| formula | symmetry | functional | remark | energy of mixing from MgLa2 and MgCd2 in the I4/mmm structure [meV/atom] |
|---|---|---|---|---|
| orthorhombic CdLa3Mg2 | Amm2 | DFT (PBEsol) | doubtful: the cell and its end members may not have kept one structure | -63.30 |